{"formula": "F on O's site in amorphous In-Ga oxide (In:Ga = 1:2)", "case": "at an O site originally bonded to Ga at 1.83 Å, In at 2.06 Å, In at 2.15 Å", "xc": "HISS", "remark": "a learned potential made the glass; not checked against measurements; one site in one model", "incorporation energy of ½F2 into the O vacancy (initial charge 0, final charge +1, Fermi energy at the CBM, negative if exothermic) [eV]": -3.33, "incorporation energy of ½F2 into the O vacancy (initial charge +2, final charge +1, Fermi energy at the CBM, negative if exothermic) [eV]": -4.31}